Calculations on the a-HfSiO$_{4}$–Ti$_{3}$Pt interface with r²SCAN (remark: a learned potential made the glass; this method failed a lab check: effective work function on HfO₂) yield an effective work function (EWF) of 3.98 eV.
With r²SCAN+rVV10, we obtain for a NiB(010) [Cmcm]/CaO(100) [Fm$\bar{3}$m] stack (remark: this method failed a lab check: work of separation) a work of separation of 0.797 J/m².
Calculations on a LuRh$_{2}$(111) [Fd$\bar{3}$m]/La$_{2}$SiO$_{5}$(010) [P2$_{1}$/c] stack with r²SCAN+rVV10 yield a minimum interfacial distance of 2.11 angstrom and an interface dipole potential of 0.253 eV.
Calculations on a film of Mo(110) [Im$\bar{3}$m] on Ar(111) [Fm$\bar{3}$m], fit 2 with r²SCAN+rVV10 with HSE06 band edges (remark: this method failed a lab check: a barrier's change between two metals on one substrate) yield a Schottky barrier Φ$_{n}$ of 3.76 eV and a Schottky barrier Φ$_{p}$ of 6.66 eV.
With r²SCAN+rVV10, we obtain for a TiN(100) [Fm$\bar{3}$m]/MnAl(001) [P4/mmm] stack a work of separation of 1.99 J/m², a minimum interfacial distance of 1.97 angstrom and a work function difference (film minus the substrate) of -0.918 eV.
Calculations on Pm-3m Sc3InN(100) on P21/c LaVO4(001) with r²SCAN+rVV10 with HSE06 band edges (remark: this method failed a lab check: a barrier's change between two metals on one substrate) yield a Schottky barrier Φ$_{n}$ of 0.637 eV and a Schottky barrier Φ$_{p}$ of 4.48 eV.
With r²SCAN+rVV10, we obtain for a CaZn$_{2}$P$_{2}$(10$\bar{1}$1) [P$\bar{3}$m1]/KBr(110) [Fm$\bar{3}$m] stack a work of separation of 0.414 J/m², a minimum interfacial distance of 2.64 angstrom and an interface dipole potential of 1.17 eV.
Calculations on Hf$_{2}$CN (No. 166) with r²SCAN yield a cell volume per atom of 12.1 Å³/atom.
Calculations on β-Ga2O3/β-Al1.25Ga0.75O3 on β-Ga2O3(010) with a dielectric-dependent hybrid+SOC (remark: this method failed a lab check: barrier for holes) yield an E$_{v}$(first layer) - E$_{v}$(second layer) of 0.0565 eV.
Calculations on Mg$_{4}$Te$_{3}$Se (No. 115) with r²SCAN+rVV10 yield a net magnetization of 0.00 μ_B/atom.
With r²SCAN+rVV10, we obtain for Mo(110) on Mo2N(001) (anti-anatase structure) a work of separation of 4.32 J/m², a work of adhesion (lesser of the work of separation and twice the metal surface energy) of 4.32 J/m², a θ$_{c}$ of 73.7 deg and an equilibrium interfacial distance d$_{0}$ of 2.17 angstrom.
With r²SCAN+rVV10, we obtain for a TiN(100) [Fm$\bar{3}$m]/BaZnF$_{4}$(110) [Cmc2$_{1}$] stack, fit 2 a minimum interfacial distance of 1.97 angstrom and an interface dipole potential of -0.245 eV.
With HSE06+SOC, we obtain for the ZnSTe (43.75% Te)/ZnSSe (81.25% Se) heterojunction on a (001) GaAs substrate an E$_{c}$(second layer) - E$_{c}$(first layer) of -0.308 eV, an E$_{v}$(first layer) - E$_{v}$(second layer) of 0.507 eV, a theoretical E$_{g}$(first layer) of 2.20 eV and a theoretical E$_{g}$(second layer) of 2.40 eV.
Calculations on Pm-3m ScPt3(100) on F-43m CdS(100), fit 2 with r²SCAN+rVV10 yield a minimum interfacial distance of 2.47 angstrom and an interface dipole potential of -1.84 eV.
Calculations on a Cu(110) [Fm$\bar{3}$m]/Y$_{2}$Ti$_{2}$O$_{7}$(110) [Fd$\bar{3}$m] stack, fit 2 with r²SCAN+rVV10 yield a minimum interfacial distance of 1.94 angstrom and an interface dipole potential of 1.42 eV.
Calculations on Ru2Si on InP(110) with r²SCAN with HSE06 band edges (remark: this method failed a lab check: a barrier's change between two contacts on one III–V crystal; this method failed a lab check: a barrier's change between two nitrides or other such compounds on Si or Ge) yield a Schottky barrier Φ$_{n}$ of 0.185 eV and a Schottky barrier Φ$_{p}$ of 1.15 eV.
Calculations on C2/m TaAs2(100) on Cmcm Y3Ge4(001) with r²SCAN+rVV10 yield a work of separation of 2.20 J/m², a minimum interfacial distance of 2.49 angstrom and a work function difference (film minus the substrate) of 0.849 eV.
With r²SCAN, we obtain for the Ru$_{2}$Si/SiGe(110) interface a specific interface energy γ$_{i}$ of -0.00783 J/m².
With r²SCAN+rVV10, we obtain for a La$_{2}$Hf$_{2}$O$_{7}$(110) [Fd$\bar{3}$m]/YNiBi(110) [F$\bar{4}$3m] stack a work of separation of 0.928 J/m², a minimum interfacial distance of 1.99 angstrom and an interface dipole potential of -1.70 eV.
Calculations on Fm-3m Pd(111) on P63mc AlN(11-20) with r²SCAN+rVV10 yield a minimum interfacial distance of 2.10 angstrom and an interface dipole potential of 0.701 eV.
With r²SCAN+rVV10, we obtain for a BaAgSb(11$\bar{2}$0) [P6$_{3}$/mmc]/Al$_{2}$O$_{3}$(0001) [R$\bar{3}$c] stack, fit 2 a work of separation of 1.11 J/m², a minimum interfacial distance of 2.61 angstrom and an interface dipole potential of -0.154 eV.
With r²SCAN, we obtain for AlFe$_{3}$Mn$_{4}$ (No. 71) a cell volume per atom of 12.7 Å³/atom.
With r²SCAN+rVV10 with HSE06 band edges, we obtain for the ZnO(10$\bar{1}$0)/Cd(0001) interface a Schottky barrier Φ$_{n}$ of 0.0837 eV.
With r²SCAN+rVV10, we obtain for a Ta$_{3}$B$_{2}$(100) [P4/mbm]/SiB$_{3}$(100) [Imma] stack (remark: this method failed a lab check: work of separation) a work of separation of 5.33 J/m².
Calculations on a Ti$_{2}$O$_{3}$(11$\bar{2}$0) [R$\bar{3}$c]/PbTiO$_{3}$(100) [P4mm] stack with r²SCAN+rVV10 yield a minimum interfacial distance of 1.87 angstrom and an interface dipole potential of 0.412 eV.
With r²SCAN+rVV10 with HSE06 band edges, we obtain for HfO$_{2}$(111) [Fm$\bar{3}$m] on top of ZnV$_{2}$O$_{6}$(201) [C2/m] an E$_{v}$(film) - E$_{v}$(substrate) of 0.0894 eV and an E$_{c}$(film) - E$_{c}$(substrate) of 1.94 eV.
With r²SCAN+rVV10, we obtain for a BaGeO$_{3}$(001) [P2$_{1}$2$_{1}$2$_{1}$]/Ga$_{2}$O$_{3}$(100) [C2/m] stack a work of separation of 1.03 J/m², a minimum interfacial distance of 1.96 angstrom and an interface dipole potential of -1.62 eV.
Calculations on HfSiO$_{4}$(101) [I4$_{1}$/amd] on top of HfO$_{2}$(100) [P4$_{2}$/nmc] with r²SCAN+rVV10 with HSE06 band edges yield an E$_{v}$(film) - E$_{v}$(substrate) of -0.0326 eV and an E$_{c}$(film) - E$_{c}$(substrate) of 0.953 eV.
With r²SCAN+rVV10, we obtain for a Cr$_{3}$C$_{2}$(001) [Pnma]/La$_{2}$TiO$_{5}$(100) [Pnma] stack (remark: this method failed a lab check: work of separation) a work of separation of 1.96 J/m².
Calculations on Sc5GeTe4 (I4/m) with r²SCAN+rVV10 yield a cell volume per atom of 24.4 Å³/atom.
With r²SCAN+rVV10 with HSE06 band edges, we obtain for GeI$_{2}$/PtS$_{2}$ bilayer (remark: this method failed a lab check: barrier for holes) an E$_{v}$(bottom layer) - E$_{v}$(top layer) of -0.594 eV.
With r²SCAN, we obtain for the a-ZrO$_{2}$–Ba$_{3}$Be interface (remark: a learned potential made the glass) a separated-electrode WF of 2.38 eV.